Computed values

At the HISS level, the (100) surface plane of RaBe2P2 [I4/mmm, tetragonal] (5.6 Å thick film) (remark: doubtful: it includes the strain energy of another functional's geometry) shows a specific surface energy of 0.97 J m⁻².
According to PET-OMat-S (machine-learned potential), the (110) surface plane of CsRb4Br5 [I4/mmm, tetragonal] (3.5 Å thick film) has a specific surface energy of 0.10 J m⁻².
According to LDA, the (110) surface plane of Pt5Pd [P4/mmm, tetragonal] (7.8 Å thick film) (remark: doubtful: it includes the strain energy of another functional's geometry) has a specific surface energy of 2.55 J m⁻².
At the r2SCAN+rVV10 level, the (10-10) surface plane of FeAl6Ge2 [P-62m, hexagonal] (11.7 Å thick film) shows a specific surface energy of 0.86 J m⁻².